* bromellite (BeO), F at an interstitial site (F_{i}): DD-RSH-CAM (remark: the guest may have taken a host atom's site; this charge state isn't settled) minimum F–Be interatomic distance in charge state +3 1.69 Å, minimum F–Be interatomic distance in charge state +2 1.63 Å